First-principles data

r2SCAN predicts that rhombohedral Mg2Al3CrS8 [R-3m, #166] (remark: without LO-TO splitting) has a highest zone-center phonon frequency of 423 cm⁻¹. HSE06 + spin-orbit coupling gives holes in the valence band of orthorhombic MgCuP [Pnma, #62] a Seebeck coefficient at 300 K (doping 1e+18 per cm³) of 476 μV/K, a Seebeck coefficient at 300 K (doping 1e+19 per cm³) of 280 μV/K, a Seebeck coefficient at 300 K (doping 1e+20 per cm³) of 106 μV/K and a Seebeck coefficient at 300 K (doping 1e+21 per cm³) of 27 μV/K. r2SCAN gives rhombohedral RhBO3 [R-3c, #167] a rms displacement at 298 K (Rh, c) of 0.049 Å, a rms displacement at 298 K (Rh, perpendicular to c) of 0.043 Å, a rms displacement at 298 K (B, c) of 0.067 Å, a rms displacement at 298 K (B, perpendicular to c) of 0.056 Å, a rms displacement at 298 K (O, c) of 0.076 Å and a rms displacement at 298 K (O, perpendicular to c) of 0.059 Å. r2SCAN and r2SCAN+rVV10 predicts that InSbS [Cm] (remark: signs depend on the cell's orientation) has an ions' part of the Pockels coefficient (r33) of -3.46 pm/V, an ions' part of the Pockels coefficient (r51) of -4.84 pm/V, an ions' part of the Pockels coefficient (r42) of -3.21 pm/V, an ions' part of the Pockels coefficient (r21) of -2.94 pm/V, an ions' part of the Pockels coefficient (r13) of -1.39 pm/V and an ions' part of the Pockels coefficient (r23) of -2.15 pm/V.